Compound & Case & Theory & Remark & Log10 of the reaction probability per collision from the gas (300 °C, if the layer doesn't block it) \\
\hline
the reaction CH3CH2I* → CH3CHI* + H* on Ru(0001) precovered with 1.3 dmbd per nm² & 1.59 nm² cell, dmbd: 2,3-dimethylbutadiene & harmonic transition-state theory on r²SCAN+rVV10//rev-vdW-DF2 & the same calculation in rev-vdW-DF2 missed its lab check on clean surfaces' barriers; any barrier to entering the layer is left out; only an estimate, as no saddle converged; further bonds break past the saddle & -2.1 \\
CH$_{3}$CH(CH$_{3}$)OH* → CH$_{3}$C(CH$_{3}$)OH* + H* on Rh(111) precovered with 3.0 CH$_{2}$CHCH$_{2}$/nm² & 1.01 nm² surface supercell & harmonic transition-state theory on RPBE//rev-vdW-DF2 & may be too fast, as any rise to the separated fragments isn't counted & -22.5 \\